DFT results

Task: estimate the HSE06 ΔSCF result for an In atom (bonded to 5 O at 2.04 to 2.22 Å; 0.2 Å into the amorphous SiO2 from the interface) in a stack of amorphous SiO2 on amorphous InGaZnO4 (model 2) (remark: atoms' shifts narrowly missed their lab check; one small model of the interface; includes this model's interface dipole).
Answer: core-level In 3d binding-energy shift (relative to the mean line inside the amorphous InGaZnO4) 1.09 eV

Task: estimate the harmonic transition-state theory on r²SCAN+rVV10//rev-vdW-DF2 result for the reaction Ti(N(CH3)2)(NH2)* → Ti(HN(CH3)2)(NH)* on N/Ti-terminated TiN(100) (remark: the same calculation in rev-vdW-DF2 missed its lab check on barriers).
Answer: log10 of the forward rate constant in s⁻¹ (200 °C) -9.8, log10 of the forward rate constant in s⁻¹ (300 °C) -5.6, log10 of the forward rate constant in s⁻¹ (400 °C) -2.6 and log10 of the backward rate constant in s⁻¹ (300 °C) 5.4

Task: estimate the r²SCAN+rVV10 result for one Cs atom on free-standing monolayer h-BN with a single B vacancy whose 3 rim atoms are replaced by O (remark: not checked against measurements).
Answer: barrier to pass through the sheet from where it lands 7.32 eV

Q: What does r²SCAN-D4//ωB97X-D3(BJ) give for the gas-phase dissociation FeCpH → FeCp + H (remark: not checked against measurements; a ground state's spin is unsure)?
A: The bond dissociation energy at 0 K is 3.09 eV.

Q: What does ωB97M-V/SMD//B3LYP-D4 give for the second transition state in the aqueous cleavage of the Si-C bond of SiF3-CH3 (a cluster model of a low-k organosilicate) by water (3 further explicit waters, in pure water, associative path; at this point: Si-C breaks and 2 H transfers)?
A: The Si-C Wiberg bond order (bond to the leaving group) is 0.44, the intrinsic atomic orbital charge on the central Si is 1.98 e and the intrinsic atomic orbital charge on the leaving C is -0.88 e.

Q: What does transition-state theory on ωB97M-V//r²SCAN+rVV10 give for the reaction [C2H3O2]* + Ru(tmm)(CO)3 → [C2H3O2]Ru(tmm)(CO)2* + CO (Ru(tmm)(CO)3 = tricarbonyl(trimethylenemethane)ruthenium) at a full inhibitor layer of acetic acid (bound by AcOH + OH* → C2H3O2* + H2O; 0.7 per nm²) on methylated amorphous SiO2 (a model of SiOCH), with 2.8 Si-CH3 and 1.4 OH per nm² (1.45 nm² cell, gas at 10 Pa) (remark: not checked against measurements; an unconfirmed saddle; one patch of a glass that a learned potential made; the slab may have a lower form; with estimated vibrations)?
A: The log10 of the net rate per site in s⁻¹, ignoring competing reactions (150 °C) is -17.6, the log10 of the net rate per site in s⁻¹, ignoring competing reactions (250 °C) is -14.3 and the log10 of the net rate per site in s⁻¹, ignoring competing reactions (350 °C) is -12.1.

Task: estimate the HSE06 (relaxed in HSE06) result for a single N2 molecule in an interstitial position in amorphous Ga2O3 (mean over sites beside voids, Fermi level at the conduction band minimum, against N2 gas) (remark: a learned potential made the glass; not checked against measurements; without dispersion).
Answer: formation energy (charge 0) 1.13 eV

Task: estimate the r²SCAN-D4//ωB97X-D3(BJ) result for the gas-phase dissociative ionization e⁻ + CH2NHMe → CH2=NH + CH3⁺ + 2 e⁻ (parent molecule: methylaminomethyl radical) (remark: not checked against measurements).
Answer: thermochemical threshold energy at 0 K 11.05 eV

Task: estimate the DFT-PBEsol result for a single Rh adatom at an A step (with a square microfacet), with Ta in every second site of its edge, of Rh(111) (remark: the same calculation in r2SCAN+rVV10 missed its lab check on metal adatoms; the added element's arrangement is assumed).
Answer: adsorption energy at the step's foot, from the free atom (negative if bound) -6.652 eV

Q: What does binary-encounter-Bethe (BEB) theory on Hartree-Fock orbitals with an ωB97M-V threshold give for gaseous LiF (name: lithium fluoride) (remark: not checked against measurements)?
A: The electron-impact ionization rate coefficient (Maxwellian electrons, kT = 2 eV) is 5.4e-17 m³/s, the electron-impact ionization rate coefficient (Maxwellian electrons, kT = 3 eV) is 5.2e-16 m³/s, the electron-impact ionization rate coefficient (Maxwellian electrons, kT = 5 eV) is 3.6e-15 m³/s and the electron-impact ionization rate coefficient (Maxwellian electrons, kT = 10 eV) is 1.9e-14 m³/s.

Q: What does HSE06-D3//r²SCAN+rVV10 give for hexafluoroacetylacetone (enol) adsorbed on bare α-Al2O3(0001) (coverage 0.73 per nm², intact) (remark: not checked against measurements; at best metastable, as a reacted form is lower in r2SCAN+rVV10; a bond of the surface opens)?
A: The adsorption energy (negative if bound) is -1.56 eV.

Q: What does RPBE//rev-vdW-DF2 give for the decomposition of adsorbed Mo(NH)(OH)Cl to adsorbed Mo(NH)Cl and OH over the Mo/N-terminated (001) surface of β-Mo2N?
A: The activation barrier from the adsorbed reactant is 0.58 eV.